Computed values

Within r2SCAN+D4, BiTeCl [No. 186] is found to have a density ρ of 6.15 g/cm3 and a ΔE vs. competing phases of -32 meV/atom. Within PBE, the sodium calcium bromide Na2CaBr4 [No. 227] is found to have a density ρ of 2.86 g/cm3, a ΔE vs. competing phases of 63 meV/atom and a cohesive energy Ec of 3.10 eV per atom. Within r2SCAN, VRh2Pd2 [Cmmm] is found to have a density ρ of 11.16 g/cm3, a ΔE vs. competing phases of 36 meV/atom, a cohesive energy Ec of 5.03 eV per atom and a DOS at EF of 0.96 per eV per atom. the chromium ruthenium chloride CrRuCl6 [No. 162] was studied in r2SCAN+U, where its density ρ equals 2.97 g/cm3 and its ΔE vs. competing phases equals 39 meV/atom.